Simulation summary

Co (P63/mmc), randomly placed interstitial B atoms, 12.0 per 100 lattice sites, begun with parallel moments by r²SCAN on PBEsol geometries (remark: from only two cells; many defects may have changed form on relaxing; a cell changed shape, which a film might not allow; this functional tends to overestimate metals' moments) => average magnitude of the atomic magnetic moments 1.53 μ_B, largest absolute magnetic moment on any atom 1.94 μ_B
tetragonal Al3Ru2 (#139), Ru randomly substituted for Al, defect site fraction 3.0/100 overall, 5% on Al sites, spin-polarized with FM initial guess by LDA on PBEsol geometries (remark: relaxed without spin) => average magnitude of the atomic magnetic moments 0.00 μ_B, largest absolute magnetic moment on any atom 1.04 μ_B